When C₃I₃N₃ in R3̄c (at 1.5 GPa) is calculated with DD-r2SCANH, the calculated band gap is 4.37 eV.